Simulation summary

We ran HSE06 (relaxed in HSE06) on amorphous indium gallium zinc oxide (In:Ga:Zn = 10:1:1 in atomic ratio) with interstitial hydrogen (avg. over sites) (remark: a learned potential made the glass; not checked against measurements; some of its traps are shallow in r2SCAN, and may ionise in a larger cell) and found that its energy of a hydroxyl with two nearby trapped electrons relative to the hydride in charge state -1 is -0.39 eV.
We ran HSE06 ΔSCF on r2SCAN+rVV10 geometries on a Cl atom (bonded to Mo) of intact adsorbed MoO2Cl2 on hydroxylated monoclinic HfO2(-111) surface (2.3 terminal OH/nm², 2.3 bridging OH/nm²) (0.76 nm⁻² coverage) (remark: its lab check passed, but had no case like this) and found that its Cl 2p3/2 BE (vs. E_vac of the adsorbate-free surface, one-point calibration to experiment) is 204.11 eV.
We ran DFT (PBEsol) on ScAgSn in P-62m (r2SCAN structure) and found that its ballistic-limit conductance per cross-sectional area, current crossing the (0001) plane is 0.158 ×10¹⁵ S/m², its ballistic-limit conductance per cross-sectional area, current crossing the (10-10) plane is 0.0956 ×10¹⁵ S/m², its ballistic-limit conductance per cross-sectional area, current crossing the (11-20) plane is 0.0934 ×10¹⁵ S/m² and its ballistic-limit conductance per cross-sectional area, current crossing the (10-11) plane is 0.146 ×10¹⁵ S/m².
When Tc on Ga's site in InGaZnO4 in P2/m (with its cations ordered, net spin 1 μB at charge +3 and 2 μB at charge +2) is calculated with HISS, the generalized coordinate change ΔQ, charge states +3/+2 is 2.38 amu^½ Å and the largest single-atom relaxation between charge states +3 and +2 is 0.12 Å.
When the gas-phase dissociative ionization e⁻ + triaz → (CH3)2CHNNN⁺ + iPr + 2 e⁻ (parent molecule: the neutral radical of the 1,3-diisopropyltriazenido ligand) is calculated with PBE0-D3(BJ)//ωB97X-D3(BJ) (remark: not checked against measurements), the E_th (thermochemical, 0 K) is 9.94 eV.
We ran r2SCAN-D4/SMD//B3LYP-D4 on Si-N bond breaking in silicon nitride (modeled by the cluster Si(NH2)2(OH)-NHSiH3) by H2O with assistance from 1,2-ethanediamine in aqueous solution (extra explicit waters: 3, etchant: 1 M, mechanism: associative, path: alternative to the lowest found) (remark: this method missed its lab check; ωB97M-V's Si-N barriers are far below those from measured etch rates) and found that its Gibbs energy of activation at 25 °C taken as the largest increase from the reactants or any preceding minimum is 47.5 kJ mol⁻¹.
We ran LAK ΔSCF on r2SCAN geometries on an O atom (of a hydroxyl; neighbours In at 2.25 Å (which has 6 O), In at 2.25 Å (6 O), In at 2.45 Å (5 O); H at 0.987 Å; 0.99 Å from the defect) at an O vacancy holding two H (charge +2; as one H on metal and a hydroxyl; the missing O was bonded to 3 In; nearest metals In at 2.1 Å, In at 2.1 Å, In at 2.3 Å, In at 3.4 Å and In at 3.6 Å) in amorphous In-Zn oxide (In:Zn = 5:1) (remark: a learned potential made the glass; includes a lasting rearrangement of the glass; without the cell's charged background, about 0.2 eV higher per unit of positive charge) and found that its ΔBE(O 1s) relative to the O mean in the defect-free film is 1.39 eV.
When O2 as a molecular interstitial in an amorphous oxide with cation composition In:Ga = 2:1 (at a site beside a void where it rests at charge 0 as a triplet O2 molecule, with O bonded to In at 2.60 Å, and O bonded to In at 2.54 Å) is calculated with HSE06 (relaxed in HSE06) (remark: a learned potential made the glass; not checked against measurements, and a related check on crystals missed; one site in one model; includes a lasting rearrangement of the glass), the trap depth E_c − E_t (0/2−) is 0.86 eV, the trap depth E_c − E_t (0/1−) is 0.79 eV and the trap depth E_c − E_t (1−/2−) is 0.92 eV.
When an O atom (bonded to 2 Si at 1.62 Å with an angle of 148°; 2.4 Å from the defect's centre; 5.5 Å into the amorphous SiO2 from the interface) at an O vacancy (charge 0; 4.5 Å into the amorphous SiO2 from the interface) in a stack of SiO2 on strained Si0.75Ge0.25(001) lattice-matched in plane to Si is calculated with r2SCAN ΔSCF on HSE06 geometries (remark: atoms' shifts narrowly missed their lab check; one small model of the interface; the alloy is an ordered stand-in), the O 1s binding energy shift relative to the average inside the defect-free amorphous SiO2 is -0.21 eV.
When the reaction Mo(CO)5* + H2 → Mo(CO)4(H2)* + CO on Si(100)-(2×1), with one H on each dimer atom, carrying the product of Mo(CO)6 → Mo(CO)5* + CO (surface cell area 1.18 nm²) is calculated with rev-vdW-DF2//r2SCAN+rVV10 (remark: not checked against measurements), the energy of the adsorbed products relative to the separated reactants is 1.03 eV, the ΔE_rxn (separated reactants → separated products) is 1.13 eV and the product desorption energy is 0.10 eV.
When a Mg_C center in 4H-carborundum in #186 (4H polytype, quasi-cubic (k) C site, charge +2, 2 unpaired electrons, Mg relaxed off the site, no free-carrier scattering, 1e20 defects/cm³, 300 K, relaxation-time approximation) is calculated with r2SCAN + T-matrix and Boltzmann transport (remark: this method missed its lab check on dopants that give free carriers; the defect's scattering is probably a little low; leaves out scattering by the defect's spin or reorientation; may not be converged in the phonon mesh), the ν at 50% cumulative κ_L is 2.4 THz and the phonon mean free path at 50% cumulative thermal conductivity is 1700 nm.
We ran DFT (PBEsol) on interstitial F segregated to the Al3Sc(111)/α-quartz SiO2(0001) interface with O termination of the SiO2 (areal solute density 1/0.87 nm⁻², commensurate 3:4 surface cells, θ = 30°, ε(SiO2) = 1.7%, 1.7%) (remark: not checked against measurements; an idealized interface, with no sites tried inside the SiO2; the partner has distorted; a lower structure may exist) and found that its segregation energy at the most stable site, relative to an interstitial site in bulk Al3Sc (negative = favourable) is -3.29 eV.
We ran a collision-limit estimate on r2SCAN-D4//PBE0-D3(BJ) on the gas-phase reaction WOCl4(PMe3) → WOCl4 + PMe3 (remark: not checked against measurements) and found that its upper limit of log10 k∞ (k∞ in s⁻¹) at 200 °C is 7.6, its upper limit of log10 k∞ (k∞ in s⁻¹) at 300 °C is 9.5 and its upper limit of log10 k∞ (k∞ in s⁻¹) at 400 °C is 10.8.
We ran ωB97M-V/SMD//B3LYP-D4 with no outer waters on [Sn(C5H7O2)(H2O)2]⁺(aq) (distorted seesaw, singlet, ligand bound by 2 carbonyl O; ligand, in any protonation state: acetylacetonate) and found that its IAO charge on Sn is 1.19 e, its intrinsic atomic orbital charge on the acetylacetonate ligand is -0.44 e, its mean q_IAO per H₂O ligand is 0.13 e and its IAO charge on the most positive H is 0.429 e.
When a freestanding (100)-oriented antipolar Pbca Hf0.5Zr0.5O2 thin film with a thickness of 4 cation layers (indexed with a = 10.0 Å, b = 5.2 Å, c = 5.1 Å, alternating Hf/Zr layers, no adsorbates) is calculated with r2SCAN+rVV10 (remark: not checked against measurements), the mean bond length of surface oxygen with 2 cation neighbours is 1.98 Å, the average Bader charge of 2-fold coordinated surface O is -1.23 e, the mean bond length of surface oxygen with 4 cation neighbours is 2.22 Å and the average Bader charge of 4-fold coordinated surface O is -1.37 e.
When one Ar atom in a-SiN:H with 20 at.% H (Si44N62H26 model) (lowest-energy interstitial site of one cell, centre 2.19 Å from the nearest pristine host atom, shortest contact with the host Ar···H 2.46 Å, static configuration) is calculated with r2SCAN+rVV10 (remark: the glass is a bond-switching model), the net atomic charge on Ar (Bader) is -0.02 e, the max. glass-atom displacement is 0.29 Å and the glass deformation energy E_def is 0.11 eV.
When tricarbonyl(cycloheptatriene)molybdenum adsorbed on a full inhibitor layer of 3-hexyne (bound by hexyne → C6H9* + ½ H2; 3.3 per nm²) on bare (110) face of molybdenum (surface cell area 1.54 nm², p = 10 Pa) is calculated with transition-state theory on r2SCAN+rVV10 (remark: not checked against measurements; with estimated vibrations), the log₁₀ of the equilibrium fractional surface coverage of the undissociated molecule at 250 °C, reactions excluded is -8.2.
We ran rev-vdW-DF2 on the step Ti(CH3)F3* + H* → TiF3* + CH4* on the Al-terminated γ-TiAl(110) surface (remark: a much lower path may exist) and found that its TS Ti···C distance (bond cleavage) is 2.24 Å, its d_TS(C-H), forming bond is 1.54 Å, its imaginary frequency of the transition state (magnitude, rigid slab) is 862 cm^-1, its q_Bader(ads) at the TS is -1.78 e and its ZPE difference between transition state and initial state is -0.03 eV.
We ran DFT-LDA on w-ZnO:Mg with Mg at 16.7% of cation sites ((0001) film, -1% biaxial strain, one Zn40Mg8O48 SQS) (remark: not checked against measurements) and found that its ε_⊥(0) relative to c at fixed strain is 8.20 and its ε_33^S (static) is 8.94.
We ran optB88-vdW//rev-vdW-DF2 on the reaction MoCl5* + Si* → MoCl4* + SiCl* on Si-terminated tetragonal MoSi2(112) (remark: this method puts whole depositions too far uphill; the surface itself rearranges) and found that its surface reaction energy ΔE, each adsorbate in its own cell is 0.03 eV.
We ran PBE0-D3(BJ)/SMD//B3LYP-D4 on P-O cleavage in PO(OH)2-OSi(OH)3 (cluster model of PSG, water as reactant and solvent) (associative pathway in pure water, 3 extra explicit H2O) (remark: this method missed its lab check) and found that its Gibbs energy of activation at 25 °C taken as the largest increase from the reactants or any preceding minimum is 139.3 kJ mol⁻¹ and its log10 of the pseudo-first-order Eyring rate constant per bond in s⁻¹ at 25 °C in pure water is -11.6.
We ran rev-vdW-DF2 on NH adsorbed on Ir(211) and found that its d_min(N–Ir), adsorbate N to surface Ir is 1.91 Å and its nitrogen–hydrogen bond length in the adsorbate is 1.03 Å.
When the breaking of the germanium–silicon bond of Ge(OSiH3)2(SiH3)-SiH3, a cluster mimicking SiGe covered by its native oxide, by the HF2⁻ ion in water (3 additional explicit water molecules, 1 M etchant, associative mechanism) is calculated with ωB97M-V/SMD//B3LYP-D4 (remark: this method missed its lab check), the electronic energy of the pre-reaction complex with respect to the separated reactants is -40.8 kJ mol⁻¹, the relative electronic energy of the first intermediate (adduct, separated reactants = 0) is -38.9 kJ mol⁻¹, the electronic energy of the post-cleavage intermediate Int2 (new ligand on the central atom) relative to the separated-reactant asymptote is 73.6 kJ mol⁻¹ and the electronic energy ΔE of the product complex referenced to the free reactants is -97.6 kJ mol⁻¹.
When the aqueous oxidation of the Si-Si bond of SiH(OSiH3)2-SiH3 (a cluster model of silicon's native oxide) by peracetic acid (3 further explicit waters, etchant at 1 mol/L, multistep oxidation) is calculated with r2SCAN-D4/SMD//B3LYP-D4 (remark: this method missed its lab check), the Gibbs energy of activation at 25 °C taken as the largest increase from the reactants or any preceding minimum is 52.7 kJ mol⁻¹ and the log10 of the Eyring rate constant per bond (s⁻¹) at 25 °C and 1 M etchant is 3.6.